Simulation summary

Ca3Sn2O7 (Cmc21) was studied in r2SCAN meta-GGA, where its square root of the per-axis mean-square displacement (MSD) of Ca at 0 K equals 0.047 angstrom, its square root of the per-axis mean-square displacement (MSD) of Sn at 0 K equals 0.030 angstrom and its square root of the per-axis mean-square displacement (MSD) of O at 0 K equals 0.057 angstrom.
Within r2SCAN meta-GGA, D011 NiAl₃ is found to have a square root of the per-axis mean-square displacement (MSD) of Ni at 0 K of 0.040 angstrom and a square root of the per-axis mean-square displacement (MSD) of Al at 0 K of 0.053 angstrom.